{"compound": "Ba2 K5 P3", "space_group": "No. 194", "method": "r2SCAN+rVV10", "net moment [μB per atom]": 0.00}
{"compound": "As1 Li3 P2 Sn3", "space_group": "No. 157", "method": "r2SCAN", "remark": "without LO-TO splitting", "top optical phonon [cm⁻¹]": 302}
{"compound": "pyrite-type CdS2", "space_group": "Pa-3", "method": "a calculation of effective masses (r2SCAN on HSE06's structure, without spin-orbit coupling)", "hole mass in the lightest direction [mₑ]": 0.58, "hole mass in the heaviest direction [mₑ]": 0.58, "holes' distance to the next band at their edge [eV]": 0.00, "electrons' least distance to the next band, among the states near their edge [eV]": 0.67, "least vertical distance from the holes' band to the next, near its edge, in r2SCAN [eV]": 0.00}
{"compound": "K2GeO2", "space_group": "P212121", "method": "r2SCAN+rVV10", "density [g/cm³]": 3.21, "energy above competing phases [meV/atom]": 49, "cohesive energy [eV/atom]": 3.95}
{"compound": "Sc2CI", "space_group": "P63/mmc", "method": "r2SCAN", "net moment [μB per atom]": 0.00}
{"compound": "Sn2Nb2O7", "space_group": "I41", "method": "HSE06", "theoretical band gap [eV]": 1.90, "expt.": "Sn2Nb2O7 (pyrochlore, Fd-3m): band gap = 2.4 eV"}
{"compound": "calcium silicon nitride (CaSiN2)", "space_group": "No. 122", "method": "r2SCAN", "density [g/cm³]": 3.33, "cohesive energy [eV/atom]": 5.51}
{"compound": "Cl2 H1 Tl1", "space_group": "No. 140", "method": "r2SCAN", "electronic permittivity by r2SCAN": 3.66}